{"compound": "K2CuBiBr6", "space_group": "Fm-3m", "system": "at 2 GPa", "method": "PET-MAD-S 1.6 (machine-learned potential)", "remark": "without LO-TO splitting", "ω_max(Γ) [cm^-1]": 214}